First-principles data

r2SCAN+rVV10 predicts that PhSH adsorbed on amorphous Al2O3 with 7.2 OH per nm² (associative (non-dissociative) adsorption at 0.90 nm⁻²) (remark: one small patch, and a learned potential made the glass; the surface is metastable, as it has a lower form) has a minimum S-Al distance between adsorbate S and surface Al of 2.67 Å and a largest change in S-C bond length on adsorption of 0.014 Å.